Calculated properties

[TASK] interstitial H near the interface of amorphous Al2O3 on β-Ga2O3(-201), 5.3 Å into the amorphous Al2O3 from interface 1, bonded to 1 O at charge +1, bonded to 2 Al at charge -1 (remark: one site in one model; shallow levels aren't counted): stable charge with the Fermi level at the VBM of β-Ga2O3 = 1 e, stable charge with the Fermi level at the CBM of β-Ga2O3 = -1 e